Simulation summary

Al2NP (space group R-3m, no. 166); DFT-PBEsol; average DOS within approximately ±0.2 eV of the Fermi level: 0.208 states/eV per atom; average band velocity magnitude at EF: 8.322 10⁵ m/s; G_VRH: 55.39 GPa; Young's modulus E in the Hill approximation: 148.0 GPa; C11: 197.0 GPa; C12: 122.3 GPa
wurtzite ZnO; revPBE; calculated energy gap: 0.76 eV; vs expt.: band gap = 3.37 eV (300 K)
TaTiC2 (space group R3m, no. 160); PET-OMat-S (machine-learned potential); heat of formation: -0.19 eV atom⁻¹
L12 ScAl3 (space group Pm-3m, no. 221), at 2.5 GPa; DFT (LDA); average DOS within approximately ±0.2 eV of the Fermi level: 0.286 states/eV per atom; average band velocity magnitude at EF: 8.002 10⁵ m/s
AlB2N2P (space group P3m1); DFT-PBEsol; G_VRH: 103.3 GPa; Young's modulus E in the Hill approximation: 264.8 GPa; C11: 328.4 GPa; C12: 144.6 GPa; C13: 91.29 GPa; C33: 525.5 GPa
NbCu (space group I4_1/amd, no. 141); DFT-r2SCAN; average DOS within approximately ±0.2 eV of the Fermi level: 0.987 states/eV per atom; average band velocity magnitude at EF: 3.095 10⁵ m/s; free-carrier plasma energy averaged over all directions: 4.969 eV; Drude ħω_p (ab-plane component): 4.119 eV; intraband plasma energy for polarisation parallel to the c axis: 6.336 eV; orientation-averaged ρλ product: 8.267 10⁻¹⁶ Ω m²
Li2CAs2 (space group I4/mmm, no. 139); DFT-PBEsol; atomic volume: 26.2 Å^3/atom
MoCo2Al (space group P4/mmm, no. 123), on the lattice of NbCo2Al; DFT-PBEsol; intrinsic resistivity at 300 K: 15.4 μΩ-cm
hcp Cd, at 4 GPa; DFT (LDA); average DOS within approximately ±0.2 eV of the Fermi level: 0.235 states/eV per atom; average band velocity magnitude at EF: 12.80 10⁵ m/s
GaBAsSb (space group R3m, no. 160); SCAN; electron effective mass m*: 0.30 m0
TaWSi4 (space group P4/mmm, no. 123); DFT-PBEsol; atomic volume: 13.8 Å^3/atom
rock-salt CaS, at 4 GPa; PBE+D3(BJ); calculated smallest direct gap: 2.990 eV; vs expt.: CaS (Fm-3m) at ambient pressure: smallest direct gap = 5.3 eV